First-principles data

Cu$_{6}$NiRh (P4/mmm), lithium incorporated on the copper sublattice (next to 8 Cu and 4 Rh), 1 of 24 replaced by DFT-r2SCAN -> cell parameter a 3.594 Å, c-axis length 7.201 Å, ⟨d$_{NN}$⟩ (dopant site, 12-fold coordination) 2.574 Å, relative change in mean atomic volume -0.132 %
InTa$_{3}$ (P4/mmm) by DFT-r2SCAN -> cell parameter a 3.432 Å, c-axis length 6.353 Å, ρ$_{calc}$ 14.60 g cm⁻³, mean nearest-neighbour (NN) spacing 2.868 Å, average distance from Ta to its 9 nearest neighbors 2.894 Å
As$_{2}$Fe$_{4}$Y (P4$_{2}$/mnm) by DFT-r2SCAN -> cell parameter a 7.559 Å, c-axis length 3.725 Å
Al$_{2}$C$_{2}$Nb$_{3}$W (P3m1) by DFT-r2SCAN -> cell parameter a 3.083 Å, c-axis length 13.79 Å
B$_{4}$Fe$_{3}$ (Immm) by DFT-r2SCAN -> cell parameter a 2.902 Å, unit-cell edge length b 2.929 Å, c-axis length 12.75 Å
Ca$_{3}$Cs$_{3}$I$_{8}$Se (Cm), distant pair by DFT-HSE06 -> cell parameter a 16.19 Å, unit-cell edge length b 13.98 Å, c-axis length 11.93 Å, d$_{min}$(Se–Se) 5.935 Å
La$_{6}$PSb$_{5}$ (C2/m), calcium incorporated on the lanthanum sublattice (site 2 of 2), 1 of 18 replaced by DFT-r2SCAN -> cell parameter a 7.939 Å, unit-cell edge length b 13.74 Å, c-axis length 7.924 Å, ⟨d$_{NN}$⟩ (dopant site, 6-fold coordination) 3.244 Å, relative change in mean atomic volume -0.288 %
Se$_{8}$Sn$_{2}$TiZr (P3m1), bismuth incorporated on the tin sublattice (site 2 of 2), 1 of 6 replaced by r2SCAN+D3(BJ) -> cell parameter a 3.772 Å, c-axis length 24.62 Å, ⟨d$_{NN}$⟩ (dopant site, 6-fold coordination) 2.827 Å, relative change in mean atomic volume 0.862 %
Pt$_{5}$SSe$_{4}$Te$_{5}$ (P3m1) by r2SCAN+D3(BJ) -> cell parameter a 3.883 Å, c-axis length 25.65 Å
NiPdScSi$_{3}$ (C2/m), platinum incorporated on the palladium sublattice, 1 of 8 replaced by DFT-r2SCAN -> cell parameter a 5.451 Å, unit-cell edge length b 5.449 Å, c-axis length 12.38 Å, ⟨d$_{NN}$⟩ (dopant site, 8-fold coordination) 2.594 Å, relative change in mean atomic volume 0.021 %
Föppl-structure dilithium peroxide, tungsten incorporated on the lithium sublattice (site 1 of 2), doped with 6.25% tungsten by DFT-r2SCAN -> cell parameter a 2.971 Å, c-axis length 8.865 Å, ⟨d$_{NN}$⟩ (dopant site, 6-fold coordination) 1.932 Å, relative change in mean atomic volume 7.107 %
Co$_{8}$Ir$_{3}$Rh$_{5}$ (P3m1), copper incorporated on the cobalt sublattice (site 8 of 8), doped with 12.5% copper by DFT-r2SCAN -> cell parameter a 2.642 Å, c-axis length 33.55 Å, ⟨d$_{NN}$⟩ (dopant site, 12-fold coordination) 2.619 Å, relative change in mean atomic volume 0.337 %